Computed values

## (101) surface of α-cristobalite SiO2 with 4.9 Q³ silanols/nm², band of the C-C stretch of CH bonded to two C and Hf (mixed with the bend of CH bonded to two C and Hf; C-C stretch of CH3 bonded to C; the 3rd highest in wavenumber of 3 such; 2 modes per cell) at the reacting site after the step O-H* + Hf(MeCp)2Me(OMe) → O-Hf(MeCp)2Me* + MeOH, cell covering 1.6 square nanometres
r²SCAN+rVV10 results
remark: such values missed their lab check in r2SCAN+rVV10; the product may have lower forms
harmonic wavenumber of the band's lowest mode: 1261 cm-1
harmonic wavenumber of the band's highest mode: 1276 cm-1

## H-covered AlN(000-1), reaction GeH4(g) + H* → GeH3* + H2(g) (exchange with a surface group; the molecule's Ge atom gives one of its own H atoms to the leaving group, and takes the surface's) at a surface N atom, H on three top atoms in four, 1.00 nm² cell
rev-vdW-DF2//r²SCAN+rVV10 results
remark: not checked against measurements; a lower path may exist
activation barrier (from an intermediate): 2.87 eV
transition-state energy (relative to the separated reactants): 2.21 eV
reverse barrier (from the adsorbed products): 2.30 eV

## (111) CaF2, reaction Ca* + F* + CH3OH(g) → Ca(OCH3)* + HF(g) at a top Ca atom (originally bonded to 7 F), simulation cell with a 1.52 nm² cross-section parallel to the surface
rev-vdW-DF2//r²SCAN+rVV10 results
remark: not checked against measurements
reaction energy of the ligand's uptake: 0.75 eV

## gaseous Cu(nacnac)(N2), name: (N,N'-dimethyl-2,4-pentanediiminato)(dinitrogen)copper
binary-encounter-Bethe (BEB) theory on G0W0 levels//ωB97X-D3(BJ) results
remark: not checked against measurements
total electron-impact ionization cross section at 50 eV: 28.5 Å²
total electron-impact ionization cross section at 70 eV: 30.7 Å²
total electron-impact ionization cross section at 100 eV: 30.6 Å²
total electron-impact ionization cross section at 200 eV: 25.5 Å²
total electron-impact ionization cross section at 500 eV: 15.8 Å²
total electron-impact ionization cross section at 1000 eV: 9.87 Å²

## polar orthorhombic (Pca21) Hf0.75Zr0.25O2 with Ti on 6.25% of the cation sites, stress-free, one quasi-random Hf23Zr7Ti2O64 cell
r²SCAN+rVV10 results
mean Bader charge of Ti: 2.36 e
mean Bader charge of Hf: 2.73 e
mean Bader charge of Zr: 2.69 e
mean Bader charge of O: -1.35 e

## the second transition state in the aqueous cleavage of the Si-N bond of Si(NH2)F2-NHSiH3 (a cluster model of silicon nitride) by OH⁻ with N(CH3)4⁺, 3 further explicit waters, etchant at 1 mol/L, its parts already together, associative path; at this point: H transfer
B3LYP-D4/C-PCM results
Si-N distance (bond to the leaving group): 1.945 Å
magnitude of the imaginary frequency: 979 cm-1

## the reaction Ni(CH2CHCH2)(Cp)* → Ni(CH2CHCH2)* + (Cp)* on Ni/Si-terminated NiSi(010) (axes b < a < c)
RPBE//rev-vdW-DF2 results
energy of the transition state relative to the gas-phase reactant: -0.46 eV

## reaction of WO(OH)Cl3 with H2O to form WO(OH)2Cl2 and HCl in the gas phase
transition-state theory with Eckart tunneling on CCSD(T)//ωB97X-D3(BJ) results
remark: the same calculation in ωB97M-V missed its lab check on rates; its basis overbinds saddles with such heavy atoms, so the barrier is probably too low
log10 of the rate constant in cm³ molecule⁻¹ s⁻¹ (100 °C, high-pressure limit): -14.3
log10 of the rate constant in cm³ molecule⁻¹ s⁻¹ (200 °C, high-pressure limit): -14.2
log10 of the rate constant in cm³ molecule⁻¹ s⁻¹ (300 °C, high-pressure limit): -14.1
log10 of the rate constant in cm³ molecule⁻¹ s⁻¹ (400 °C, high-pressure limit): -14.0

## amorphous Si2N2O with one added Ba atom, in charge state 0, mean value across supercells
HSE06 on r²SCAN geometries results
remark: not checked against measurements; a learned potential made the glass; the guest binds to a flaw of the glass in some cells; a lower path may be missing
barrier to migrate 10 Å from its lowest site: 5.60 eV

## B2Zr (No. 191), zirconium-site germanium
DFT (r2SCAN) results
remark: not checked against measurements; may not be converged with the cell's size
solution energy (against bulk Ge and bulk Zr): 6.62 eV

## zinc-blende AlAs, aluminum-site chromium, total spin moment of 3 μB in the 0 charge state and 4 μB in the -1 charge state
DD-r²SCAN results
transition level above valence band (0/-1): 1.18 eV
transition level below conduction band (0/-1): 1.17 eV

## amorphous oxide of In and Ga in the atomic ratio 2:1, O atom (bonded to 1 In and 2 Ga at 1.86 to 2.01 Å), defect-free quenched configuration #6
r²SCAN with semicore states results
remark: such values missed their lab check; a learned potential made the glass
quadrupole coupling C_Q of ¹⁷O: 4.52 MHz

## ScF3(100) at its sixfold site, ligand transfer F* + Si(CH3)4 → CH3* + SiF(CH3)3, which hands CH3 to a top Sc atom (originally bonded to 6 F), 1.62 nm² cell
transition-state theory on ωB97M-V//r²SCAN+rVV10 results
remark: r2SCAN+rVV10 missed its lab check on barriers; the products lie above the transition state
log10 of the rate constant of crossing the barrier in s⁻¹ (from the adsorbed state, 150 °C): -9.6
log10 of the rate constant of crossing the barrier in s⁻¹ (from the adsorbed state, 250 °C): -5.4
log10 of the rate constant of crossing the barrier in s⁻¹ (from the adsorbed state, 350 °C): -2.6

## 4H-CSi (No. 186), silicon-site gold, 4H polytype, charge -1, spin 1, on the hexagonal site of Si, about Cs symmetry, nucleus: Si with 4 C at 1.82 to 1.89 Å, 3.16 Å from the atom with the most spin
hybrid DFT (HSE06) results
remark: the ground state is unsure; the isotropic part lacks core polarization
principal ²⁹Si hyperfine value (smallest in size): 7.26 MHz
principal ²⁹Si hyperfine value (middle in size): 7.63 MHz
principal ²⁹Si hyperfine value (largest in size): 8.12 MHz

## bare Rh(111) surface, surface Rh atom (bonded to 9 Rh, and to C and Al of the adsorbate; 0.2 Å above the adsorbate-free surface's top heavy atom; one of 2 alike) beside the adsorbed product of the step AlMe3 → AlMe2* + Me*, coverage = 1.01/nm2
r²SCAN+rVV10 results
remark: the product may have lower forms
shortest bond length Rh-Rh: 2.63 Å
longest bond length Rh-Rh: 2.80 Å
bond length Rh-C (to the adsorbate): 2.12 Å
bond length Rh-Al (to the adsorbate): 2.48 Å

## alpha-Ge, substitutional niobium
hybrid DFT (HSE06) results
remark: a further charge may be stable; this method missed its lab check
highest stable charge: 0.00 e
lowest stable charge: -1 e